Benchmark for Bi2HBO5 (Cm)

### Band gap
| source | value | notes |
|---|---|---|
| measured | 2.85 eV | - |
| r2SCAN | 2.73 eV | calculated |